CsPb2Nb3O10 (space group Pmc21) was studied in r2SCAN (remark: or more), where its electron mass in the heaviest direction equals 50 mₑ and its hole mass in the heaviest direction equals 50 mₑ. Within r2SCAN, alpha-zirconium nitride chloride (space group Pmmn, #59) (remark: or more) is found to have an electron mass in the heaviest direction of 50 mₑ and a hole mass in the heaviest direction of 50 mₑ. Within r²SCAN+D4, MoO3 (space group Cm) (remark: or more) is found to have an electron mass in the heaviest direction of 50 mₑ and a hole mass in the heaviest direction of 50 mₑ. Within r²SCAN+rVV10, mixed-valence perovskite CsAuI3 (remark: or more) is found to have an electron mass in the heaviest direction of 50 mₑ. Within a calculation of effective masses (r²SCAN on HSE06+D3's structure, without spin-orbit coupling), La2CBr2 (space group R-3m, #166) (remark: or more) is found to have an electron mass in the heaviest direction of 50 mₑ. Within r²SCAN+D4, ZrTiN2I2 (space group Pmm2) (remark: or more) is found to have an electron mass in the heaviest direction of 50 mₑ. HgXe3 (space group P63/mmc, #194) was studied in r²SCAN+D4 (remark: or more), where its electron mass in the heaviest direction equals 50 mₑ and its hole mass in the heaviest direction equals 50 mₑ. YHfTaO6 (space group Pc, #7) was studied in a calculation of effective masses (r²SCAN on HSE06's structure, without spin-orbit coupling) (remark: or more), where its electron mass in the heaviest direction equals 50 mₑ and its hole mass in the heaviest direction equals 50 mₑ.